With GGA-PBEsol, we obtain for Au5Y [P4/mmm] a bulk modulus of 134 GPa.
Calculations on ordered Al0.5In0.5VO4 [C2/m] with GGA-PBEsol yield a bulk modulus of 97 GPa.
Calculations on ordered Zn0.5Hg0.5S [I-42d] with GGA-PBEsol yield a bulk modulus of 69 GPa.
Calculations on Fe2Sr2OS2H2 [I4/mmm] with MACE-MPA-0 (machine-learned potential) yield a bulk modulus of 46 GPa.